Calculated properties

RPBE//rev-vdW-DF2 run on reaction of adsorbed cyclo[C(CHC)CHCHCHCH] with adsorbed O to adsorbed cyclo[C(CC)CHCHCHCH] and OH on Mo(110) (remark: not checked against measurements) finished: reaction energy (each species adsorbed separately) = 0.95 eV
optB88-vdW//rev-vdW-DF2 run on elementary step *SiIOC(CH3)(CHC(CH3)(O)) → *SiOC(CH3)(CHC(CH3)(O)) + *I on the Si termination of PtSi(011) (cell axes b < a < c) (remark: not checked against measurements) finished: reaction energy (each species adsorbed separately) = 0.00 eV
rev-vdW-DF2//r²SCAN+rVV10 run on otherwise clean Si0.5Ge0.5(001)(2×1) of an unrelaxed epilayer lattice-locked to silicon, −2.0% biaxial strain, reaction PH2* → PH* + H* (decomposition of an adsorbed fragment; the group's H moves to a surface Si atom that is two bonds from its site, and its P atom bonds to a surface Ge atom that is two bonds from its site) at the two atoms of one dimer (Si-PH2 and Si-H), cell cross-section 2.36 nm² parallel to the surface (remark: not checked against measurements; a state with two lone dangling bonds may have a lower, spin-polarized form; one random arrangement of the alloy; the reference surface relaxed to a lower form) finished: reaction energy = 0.45 eV
RPBE//rev-vdW-DF2 run on hfac ligand transfer from SiH2OC(CF3)(CHC(CF3)(O))* to the Ir(211) surface to give SiH2*, hfac: hexafluoroacetylacetonate (remark: not checked against measurements; a pose with a barely broken bond is lower) finished: reaction energy (each species adsorbed separately) = -0.45 eV
optB88-vdW//r²SCAN+rVV10 run on bare W(110), reaction Et2S → C4H9S* + H* (by C-H scission; Et2S = diethyl sulfide), 1.13 nm² cell (remark: not checked against measurements) finished: reaction energy (from the separated reactants to the adsorbed products, with the surface annealed) = -2.55 eV
rev-vdW-DF2 run on Al(CH3)2ClI* dissociation to Al(CH3)2Cl* + I* over Cl-precovered (8.2 nm⁻²), Al-terminated θ-CuAl2(001), 1.46 nm² of surface per periodic cell (remark: this method puts whole depositions too far uphill; the surface itself rearranges; the layer rearranges into a higher form than its reference, and a lower one may exist) finished: reaction energy (each species adsorbed separately) = 0.05 eV
rev-vdW-DF2//r²SCAN+rVV10 run on clean NiAl(110), reaction RuCp2 → Ru(C5H5)* + C5H5* (RuCp2 = bis(cyclopentadienyl)ruthenium), cell footprint 0.92 nm² (remark: not checked against measurements; other bonds change too) finished: reaction energy (from the separated reactants to the adsorbed products, with the surface annealed) = -0.55 eV
rev-vdW-DF2 run on surface reaction CH2NC* → CHNC* + H* on the Ni-terminated δ-Ni2Si(100) surface (axes b < a < c) (remark: not checked against measurements) finished: reaction energy (each species adsorbed separately) = 0.46 eV
optB88-vdW//rev-vdW-DF2 run on reaction Ru(tmm)(CO)2* → Ru(CO)2* + tmm* on Ru(0001) precovered with 9.8 O per nm², 1.02 nm² cell, tmm: trimethylenemethane (remark: this method puts whole depositions too far uphill) finished: reaction energy (each species adsorbed separately) = -0.58 eV
RPBE//rev-vdW-DF2 run on *Al(C2H5)3Cl → *Al(C2H5)2Cl + *C2H5 on the Al-terminated (110) facet of Al3Ta (remark: this method puts whole depositions too far uphill) finished: reaction energy (each species adsorbed separately) = -0.37 eV
optB88-vdW//r²SCAN+rVV10 run on amorphous Si3N4 with 4.3 NH2 and 4.3 NH per nm², reaction Mo(CO)6 → Mo(CO)5* + CO at a full inhibitor layer of butanoic acid (bound by nPrCOOH + NH2* → C4H7O2* + NH3; 4.3 per nm²), less one molecule per cell,, 1.16 nm² cell (remark: not checked against measurements; its edge-sharing tetrahedra may be unusually reactive; one patch of a glass that a learned potential made; the separated products may be too high; the slab has a lower form) finished: reaction energy (from the separated reactants to the separated products) = 0.82 eV
RPBE//rev-vdW-DF2 run on CH2N* ⟶ HCN* + H* dissociation on the mixed Ru/Si-terminated (110) facet of RuSi (CsCl type) (remark: not checked against measurements) finished: reaction energy (each species adsorbed separately) = 0.80 eV
r²SCAN on r²SCAN+rVV10 geometries run on amorphous SiO2 containing one OH for every six silicon atoms (simulated as Si36O75H6), reaction Si-OH + NH3 → Si-NH2 + H2O of one molecule with one Si-OH bond, r(Si–O) = 1.61 Å, θ(Si–O–H) = 131°, one bond selected for low ETS, attacked Si CN = 4 (O), leaving O CN = 1 (H) + 1 (Si) (remark: the same calculation in r2SCAN+rVV10 missed its lab check on reaction energies; the glass is a bond-switching model) finished: reaction energy (from the free gas and the empty glass, with the by-product removed to the gas, negative if favourable) = 0.70 eV
optB88-vdW//rev-vdW-DF2 run on surface reaction SiHCl2_ads → SiHCl_ads + Cl_ads on CoSi2(110), Co/Si termination (remark: not checked against measurements) finished: reaction energy (each species adsorbed separately) = -0.01 eV
optB88-vdW//rev-vdW-DF2 run on MoO2(NH3)Cl* → MoO2(NH3)* + Cl* on the Mo/N-terminated β-Mo2N(001) surface (remark: this method puts whole depositions too far uphill) finished: reaction energy (each species adsorbed separately) = -0.25 eV
ωB97M-V//r²SCAN+rVV10 run on amorphous Al2O3 surface with an OH density of 7.2 nm⁻², reaction SiMe3Cl → SiC3H9* + Cl* (SiMe3Cl = chlorotrimethylsilane), cell footprint 1.11 nm² (remark: not checked against measurements; one patch of a glass that a learned potential made; the slab has a lower form) finished: reaction energy (from the separated reactants to the adsorbed products) = -0.93 eV